DFT results

Calculations on a Zn atom (bonded to 4 O; 3.13 Å from the defect) at interstitial H (charge -1; as a hydroxyl; nearest metals In at 2.6 Å, In at 2.6 Å, Zn at 2.8 Å, In at 2.9 Å and Zn at 3.1 Å) in amorphous In-Ga-Zn oxide (In:Ga:Zn = 2:1:2) with r²SCAN (remark: such values missed their lab check; a learned potential made the glass; it may ionize in a larger cell; metals trap two of the electrons, and in HSE06 such forms are almost never as stable as charge +1) yield a quadrupole coupling C_Q of ⁶⁷Zn of -25.6 MHz and a field-gradient asymmetry η of 0.34.
Calculations on a Zn atom (bonded to 4 O; to 5 O without the defect; 3.80 Å from the defect) at interstitial H (charge -1; as a hydroxyl; nearest metals Zn at 2.4 Å, Zn at 2.4 Å, Zn at 2.4 Å, Zn at 2.4 Å and In at 2.5 Å) in amorphous In-Zn oxide (In:Zn = 1:2) with LAK on r2SCAN geometries (remark: such values missed their lab check; a learned potential made the glass; it may ionize in a larger cell; metals trap two of the electrons, and in HSE06 such forms are almost never as stable as charge +1) yield a quadrupole coupling C_Q of ⁶⁷Zn of -35.5 MHz.
With LAK on r2SCAN geometries, we obtain for a Zn atom (bonded to 4 O at 1.96 to 2.09 Å) in amorphous indium gallium zinc oxide with an atomic ratio of In:Ga:Zn = 1:3:6 (quenched, defect-free, sample ID 6) (remark: such values missed their lab check; a learned potential made the glass) a quadrupole coupling C_Q of ⁶⁷Zn of 48.4 MHz.
With LAK on r2SCAN geometries, we obtain for a Zn atom (neighbours O at 1.94, 2.04, 2.11 and 2.43 Å; H at 1.75 Å; nearest metal In at 3.07 Å; 1.75 Å from the defect) at an O vacancy with one H 3.4 Å away (charge -1; as H on metal; the missing O was bonded to 3 In and 1 Zn; the metals nearest to the vacant site are In at 1.7 Å, In at 2.0 Å, In at 2.4 Å, In at 2.5 Å and Zn at 3.7 Å) in amorphous In-Zn-O with In:Zn = 5:1 (remark: such values missed their lab check; a learned potential made the glass; the structure isn't a minimum in HSE06; it may ionize in a larger cell; metals trap two of the electrons, and in HSE06 such forms are almost never as stable as charge +1) a quadrupole coupling C_Q of ⁶⁷Zn of -22.8 MHz and a field-gradient asymmetry η of 0.81.
With r2SCAN with semicore states, we obtain for a Zn atom (bonded to 5 O at 2.01 to 2.19 Å) in amorphous indium gallium zinc oxide with an atomic ratio of In:Ga:Zn = 5:1:6 (quenched, defect-free, sample ID 5) (remark: such values missed their lab check; a learned potential made the glass) a quadrupole coupling C_Q of ⁶⁷Zn of 7.1 MHz.
With r2SCAN with semicore states, we obtain for a Zn atom (bonded to 5 O at 1.96 to 2.23 Å) in amorphous In-Zn oxide (In:Zn = 1:5) (defect-free, quenched sample 6) (remark: such values missed their lab check; a learned potential made the glass; the sign means little, as η is near 1) a quadrupole coupling C_Q of ⁶⁷Zn of 21.3 MHz.
With LAK on r2SCAN geometries, we obtain for a Zn atom (bonded to 4 O at 1.85 to 2.12 Å) in amorphous Ga-Zn oxide (Ga:Zn = 1:1) (defect-free, quenched sample 4) (remark: such values missed their lab check; a learned potential made the glass) a quadrupole coupling C_Q of ⁶⁷Zn of 26.7 MHz.
With r2SCAN with semicore states, we obtain for a Zn atom (bonded to 4 O at 1.87 to 1.98 Å) in amorphous In-Ga-Zn oxide (In:Ga:Zn = 3:1:1) (defect-free, quenched sample 8) (remark: such values missed their lab check; a learned potential made the glass) a quadrupole coupling C_Q of ⁶⁷Zn of -16.4 MHz.
With r2SCAN with semicore states, we obtain for a Zn atom (bonded to 4 O at 1.86 to 2.22 Å) in amorphous In-Zn-O with In:Zn = 1:1 (quenched, defect-free, sample ID 6) (remark: such values missed their lab check; a learned potential made the glass) a quadrupole coupling C_Q of ⁶⁷Zn of 34.4 MHz.
Calculations on a Zn atom (bonded to 4 O; to 5 O without the defect; 3.99 Å from the defect) at an O vacancy holding two H (charge +2; as one H on metal and a hydroxyl; the missing O was bonded to 1 Ga and 3 Zn; nearest metals Zn at 1.9 Å, Zn at 2.0 Å, Zn at 2.3 Å, Ga at 3.1 Å and Zn at 3.4 Å) in amorphous indium gallium zinc oxide with an atomic ratio of In:Ga:Zn = 2:1:3 with LAK on r2SCAN geometries (remark: such values missed their lab check; a learned potential made the glass) yield a quadrupole coupling C_Q of ⁶⁷Zn of 40.2 MHz.
Calculations on a Zn atom (bonded to 4 O at 1.94 to 1.97 Å) in amorphous Ga-Zn-O with Ga:Zn = 1:2 (quenched, defect-free, sample ID 5) with r2SCAN with semicore states (remark: such values missed their lab check; a learned potential made the glass) yield a quadrupole coupling C_Q of ⁶⁷Zn of -19.4 MHz.
Calculations on a Zn atom (bonded to 4 O at 1.90 to 2.05 Å) in amorphous Ga-Zn oxide (Ga:Zn = 1:5) (defect-free, quenched sample 5) with r2SCAN with semicore states (remark: such values missed their lab check; a learned potential made the glass) yield a quadrupole coupling C_Q of ⁶⁷Zn of 25.3 MHz.